{"compound": "CoMnTeO6", "space_group": "P-421m", "method": "r²SCAN+U", "density [g/cm³]": 5.91, "energy above competing phases [meV/atom]": 27}
{"compound": "monoclinic NiP2", "space_group": "C2/c", "method": "r²SCAN", "density [g/cm³]": 4.55, "energy above competing phases [meV/atom]": 20, "cohesive energy [eV/atom]": 4.22, "expt.": "density 4.576 g/cm³ (x-ray)"}